Calculated properties

Compound & Method & Remark & Thermochemical onset at 0 K [eV] \\
\hline
dissociative electron ionisation of an isolated NiCl molecule into Ni⁺, neutral Cl and 2 outgoing electrons & ωB97M-V//ωB97X-D3(BJ) & not checked against measurements; the double hybrid and the other functionals disagree; an electronic state is unsure & 11.50 \\
gas-phase ion-pair formation e⁻ + AlMe(NHtBu) → Al(NHtBu)⁺ + CH3⁻ + e⁻ & B2GP-PLYP-D3(BJ)//ωB97X-D3(BJ) & not checked against measurements & 9.45 \\
gas-phase OH⁺ formation via e⁻ + BCl(OH)$_2$ → BCl(OH) + OH⁺ + 2e⁻ & r²SCAN-D4//ωB97X-D3(BJ) & not checked against measurements & 19.03 \\
gas-phase ion-pair formation e⁻ + TeHPh → TeH⁻ + Ph⁺ + e⁻ & r²SCAN-D4//ωB97X-D3(BJ) & not checked against measurements & 8.70 \\